Calculated properties

Within LDA, the (010) surface of YWO4 [Cmmm] (13.8 Å film) is found to have a WF of 4.38 eV.
Mg2CdHgSeTe3 [Pm] was studied in PBEsol, where its longitudinal sound velocity vl (polycrystalline) equals 3.284 km s⁻¹, its speed of sound (shear waves, polycrystal) equals 1.538 km s⁻¹ and its θD from elastic constants equals 162.2 K.
Within HSE06, Zn on the In site (ZnIn) in monoclinic InAu2Sb [Pm, No. 6] (substituted fraction x = 1/8) is found to have an electronic density of states near the Fermi level (within about 0.4 eV) of 0.347 states/eV per atom.
the (100) tetragonal CaZrP surface [P4/nmm, No. 129] (14.4 Å thick film) was studied in HSE06 (remark: doubtful: it includes the strain energy of another functional's geometry), where its surface energy equals 1.24 J m⁻².
Within DD-r2SCANH, trigonal B6PAs3Sb2 [P3m1, No. 156] is found to have a theoretical widest band gap in the vicinity of the Fermi level of 1.046 eV and a theoretical gap between the highest occupied and lowest unoccupied levels of 1.046 eV.
Within PBEsol, the (100) tetragonal BaCaLa surface [P4/nmm, No. 129] (3.9 Å thick film) (remark: doubtful: a label or description may not fit the structure that was computed) is found to have an electronic density of states near the Fermi level (within about 0.2 eV) of 1.901 states/eV per atom.
Within r2SCAN+D3(BJ), a neutral Sc vacancy in Sc2ZrAlC [P4/mmm] (30-atom cell, from the pure elements) is found to have a formation enthalpy of 3.83 eV.
Within HSE12s, the (100) surface of Ba4BiI5 [Immm] (5.2 Å film) is found to have a CBM depth below vacuum of 2.08 eV.
Within HSE06, a 2D sheet of orthorhombic CoC4N2H4Cl2 [Cmmm, No. 65] (layer number N = 1) is found to have a theoretical electronic band gap of 2.69 eV.
Within BEEF-vdW, Hf substituting for Ti (3-fold site) in Ti2WC2 [R3m] (1 in 14) is found to have a substitution energy E_sub of 0.16 eV.
Br on the Te site (BrTe) in hexagonal Mo2Se3Te [P-6m2, No. 187] (substituted fraction x = 1/6) was studied in MACE-MPA-0+D3(BJ) (machine-learned potential), where its substitution energy E_sub equals -0.25 eV.
Within LDA, a neutral missing Se atom (VSe) (site 3 of 3) in a sheet of Hf2Pt2S3Se5 (36-atom supercell) (remark: doubtful) is found to have an ionization potential (IP) of 5.70 eV.
A neutral missing O atom (VO) (site 2 of 4) in monoclinic Li3AlGa2O6 [Cm, No. 8] (36-atom supercell) was studied in HSE06, where its mean radial shift ⟨Δr⟩ of the defect's first neighbours (negative if inward) equals 0.126 Å and its displacement d_max of the most displaced host atom equals 0.361 Å.
The (100) surface of YAu2Ga2 [P4/nmm] (8.5 Å film) was studied in HSE06 (remark: doubtful: the cells may differ in a second way, such as a distortion that only some of them made, so their differences needn't come from the stated change), where its WF equals 3.96 eV.
Within BEEF-vdW, Ta on the Zr site (TaZr) in cubic YZr3N4 [Pm-3m, No. 221] (substituted fraction x = 1/12) is found to have an electronic density of states near the Fermi level (within about 0.4 eV) of 0.320 states/eV per atom.
Within r2SCAN, monoclinic Mg4SnTe2Se3 [Cm, No. 8] is found to have a ΔHf of -1.04 eV/atom.